First-principles data

With r2SCAN + transition-state theory with a kT/h prefactor, we obtain for a Si dangling bond with threefold C back-bonding near the nitrided SiO₂/4H-SiC interfaces on the polar c-plane faces (0.7 Å into the 4H-SiC from interface 1, the Si face, (0001), of 4H-SiC against nitrided SiO2, total charge 0, reaction: Si-H → bare Si + H on a nearby anion) (remark: one path at one site in one model; the same calculation in HSE06 missed its lab check) a log10 of the zero-point-corrected forward rate per second (at 125 °C) of -35.5, a log10 of the zero-point-corrected forward rate per second (at 400 °C) of -15.5, a log10 of the zero-point-corrected reverse rate per second (at 125 °C) of 10.6 and a log10 of the zero-point-corrected reverse rate per second (at 400 °C) of 11.8.
With RPBE + transition-state theory with a kT/h prefactor, we obtain for an ordinary silicon-silicon bond near the boundary between nitridated SiO₂ and the Si(001) surface (1.2 Å into the Si from interface 1, total charge 0, reaction: Si-Si + HCl → Si-Cl + H-Si) (remark: one path at one site in one model; a route with other bond changes is lower; more than one step, with one saddle converged; not checked against measurements) a log10 of the zero-point-corrected forward rate per second (at 125 °C) of -11.0, a log10 of the zero-point-corrected forward rate per second (at 400 °C) of -1.0, a log10 of the zero-point-corrected reverse rate per second (at 125 °C) of -5.1 and a log10 of the zero-point-corrected reverse rate per second (at 400 °C) of 2.5.